First-principles data

otherwise clean InN(11-20), reaction NH3(g) + C2H5* → NH2* + C2H6(g) (exchange with a surface group; the molecule's H atom bonds to the surface group's C atom, and the rest of the molecule stays on the surface) at a surface In atom, a neighbouring N bears H, 1.40 nm² cell by r2SCAN+rVV10 (remark: not checked against measurements) => energy of adsorption before reaction, with negative values for bound states -1.67 eV, reaction energy from separated reactants to separated products 0.11 eV, energy of the separated products relative to the separated reactants, at the best site found -0.44 eV, energy of reaction from isolated reactants to adsorbed products, before any product desorbs -0.35 eV, desorption energy E_des (gaseous product) 0.46 eV
SiO2(101) (α-cristobalite, 4.9 single silanols/nm²), reaction O-Zr(NEtMe)3* + H → O-Zr(NEtMe)2(NMeCHMe)* + H2 (hydrogen abstraction by a radical; following O-H* + Zr(NEtMe)4 → O-Zr(NEtMe)3* + HNEtMe; the grafted Zr is bonded to one O and one OH of the surface), 1.63 nm² supercell by HSE06-D3(BJ)//r2SCAN+rVV10 (remark: not checked against measurements; no other adsorption site was searched) => energy change on reactant adsorption (adsorbed minus separated) 0.05 eV